DFT results

vdW-DF3-opt1 gives Mg₄ScRh₅ (No. 123) a mean density of states in a window of roughly ±0.4 eV centred on EF of 0.572 states/eV per atom.
PET-MAD-S 1.6 (machine-learned potential) gives V₃Mo₂Ru(010) (No. 65) (6.4 Å thick) a surface energy σ of 2.88 J/m2.
r2SCAN+rVV10 predicts that Co₄Pd₃ (No. 156) has a mean density of states in a window of roughly ±0.4 eV centred on EF of 0.857 states/eV per atom, a spin polarization ratio near the Fermi energy of -67.43 % and a maximum local spin moment of 2.188 μ_B.
r2SCAN meta-GGA gives the (010) surface of SrYCuS3 (P21/m) (5.8 Å film) an IP of 4.57 eV.